{"formula": "Ni at the Σ3 (112)[1-10] symmetric tilt grain boundary (coherent twin) in bcc Mo", "case": "substituting for Mo, 8.22 solute atoms per nm²", "xc": "r2SCAN", "closest Ni-Mo approach [Å]": 2.53, "minimum Ni-Ni internuclear distance [Å]": 2.73, "Bader charge of the Ni solute [e]": -0.39, "dilation normal to the GB plane relative to the clean GB [Å]": -0.30}